Computed values

Compound & Functional & Formation energy (references: atom in bulk crystalline Si, host with the same charge) [eV] & Reaction energy ΔE for the diffusion step [eV] \\
\hline
Al hopping along O-Si⁴⁺-O at a Si(110)/SiO2 interface, model E (around 25: Si-O-Si 157° and 138°) at +1.5% strain with charge +1 & r²SCAN (VASP, relaxed) & 1.12 & -0.221 \\